First-principles data

compound & space group & case & theory & remark & result \\
\hline
Cs2POF5 & I4mm & - & LDA & - & atomic volume 18.0 Å3/atom \\
Cu2Sc2SeSTe2 & C2 & lattice fixed to that of Cu2Ga2SeSTe2 & HISS & - & theoretical band gap 1.60 eV \\
TaTi2Al4 & I4/mmm & - & PET-OMAD-S (machine-learned potential) & without LO-TO splitting & highest-frequency Γ mode without LO–TO splitting 444 cm-1 \\
MgHgS2 & P-4m2 & - & PET-OMAD-S (machine-learned potential) & - & lowest zone-center optical phonon frequency (negative if imaginary) 53.01 cm-1 \\
rutile iridium oxide & - & - & r2SCAN & - & product of resistivity and electron mean free path along the c direction 15.82 10⁻¹⁶ Ω m² \\
Sn4SiGe3 & R3m & - & PBEsol & - & atomic volume 28.2 Å3/atom \\
dolomite-type BaB2SnO6 & - & (0001) in-plane biaxial strain of -1% & r2SCAN & - & theoretical band gap 4.59 eV \\
Y2Sc2SeS3 & Pm & - & PBEsol & - & atomic volume 19.6 Å3/atom \\
CsK3Au2Sb2 & Pm & - & PBEsol & - & formation energy per atom -0.47 eV per atom \\
TiGaAs & P4/nmm & - & HSE12s & - & theoretical band gap 0.00 eV \\
Ta3Fe3Ni3Al2Ga & Imm2 & - & optB86b-vdW & doubtful: it includes the strain energy of another functional's geometry & formation energy per atom -0.36 eV per atom \\
TiMoAlN & P-6m2 & - & LDA & - & atomic volume 12.7 Å3/atom \\
Cs2LiTlCl6 & Fm-3m & - & HSE06 & - & theoretical band gap 2.85 eV \\
In4NPAs2 & P3m1 & (10-10) in-plane biaxial strain of +3% & PBEsol & - & atomic volume 24.8 Å3/atom \\
TaCu5 & P-62m & - & EAM (force field) & - & elastic stiffness constant C44 43.41 GPa; ν_VRH 0.331; longitudinal sound velocity vl (polycrystalline) 4.253 km s⁻¹; transverse sound velocity vt of the polycrystalline aggregate 2.138 km s⁻¹; Debye temperature (elastic) 308.7 K \\
Y6Pb3O2 & I4/mmm & - & r2SCAN & - & formation energy per atom -1.64 eV per atom \\